DFT results

a Σ9(221) grain boundary in Cu with O in hole 1 was studied in r2SCAN, where its segregation energy per point defect equals -0.94 eV, its grain boundary energy equals 0.0800 J/m^2, its grain-boundary free volume equals 0.449 Å and its specific resistance equals 0.825 fΩ m².

oxygen on Mo(110), after 1 L of O2 at 450 K was studied in kinetic Monte Carlo on r²SCAN (VASP), where its coverage of adsorbed oxygen equals 0.03 ML.

Within the mean of r²SCAN and BEEF-vdW, oxygen on a monolayer of Rh on Ru on Pt(111) at +2% strain is found to have an adsorption energy of atomic oxygen at 1/4 monolayer coverage of -2.07 eV, a ΔE_ads(O, 1/4 → 1/2 ML) of -1.57 eV and a ΔE_swap of the top two layers with O adsorbed of -0.13 eV atom⁻¹.

a Σ = 13 (510) copper grain boundary with C inserted into interstice 2 was studied in LDA (VASP, on a learned potential's structure, mesh ang: 32), where its segregation energy per point defect equals -0.84 eV.